DFT results

A (110)-oriented surface of Ca₄SiTe₂ [Cc, no. 9] was studied in r2SCAN (remark: may be polar), where its γ_surf equals 0.62 J m-2.

Within r2SCAN, the (001) surface of NbZnGaAl [I-4m2] is found to have a γ_surf of 1.70 J m-2.

Within r2SCAN+rVV10, a (010)-oriented surface of Cs₁₂Zn₅GeSe₁₂ [P1, no. 1] is found to have a γ_surf of 0.19 J m-2.

A (112)-oriented surface of FeCo₂Ga₄ [I4/mmm, no. 139] was studied in r2SCAN, where its γ_surf equals 1.50 J m-2.

Within r2SCAN, a (110)-oriented surface of Zn₂GeSiAs₄ [I4̄, no. 82] is found to have a γ_surf of 0.74 J m-2.

Within r2SCAN, the (221) surface of B2 MgAu [Pm-3m] is found to have a γ_surf of 1.03 J m-2.

A (311)-oriented surface of Ba₂GaTaO₆ [Fm3̄m, no. 225] was studied in r2SCAN (remark: may be polar), where its γ_surf equals 1.89 J m-2.

Within r2SCAN, a (113)-oriented surface of Co₅Ge [P4/mmm, no. 123] is found to have a γ_surf of 1.78 J m-2.

The (3-1-21) surface of Ni(NO3)2 [R-3] was studied in r2SCAN+U+rVV10, where its γ_surf equals 0.21 J m-2.

A (213̄1)-oriented surface of Y₇ScO₁₂ [R3̄, no. 148] was studied in r2SCAN, where its γ_surf equals 1.37 J m-2.

A (0001)-oriented surface of Sc₂PbB₃ [P6̄m2, no. 187] was studied in r2SCAN+rVV10, where its γ_surf equals 0.58 J m-2.

Within r2SCAN, a (105)-oriented surface of NaY₂OF₅ [I4̄m2, no. 119] is found to have a γ_surf of 0.67 J m-2.

Within r2SCAN+rVV10, a (210)-oriented surface of CaPbS₂ [P4/mmm, no. 123] is found to have a γ_surf of 0.60 J m-2.

Within r2SCAN, a (103)-oriented surface of Ta₃WNi₂N [P4mm, no. 99] (no spin) is found to have a γ_surf of 2.79 J m-2.

Within r2SCAN+rVV10, a (001)-oriented surface of CaBeI₄ [P2₁/c, no. 14] is found to have a γ_surf of 0.19 J m-2.

Within r2SCAN+rVV10, a (110)-oriented surface of Na₂AgAs [Cmcm, no. 63] is found to have a γ_surf of 0.53 J m-2.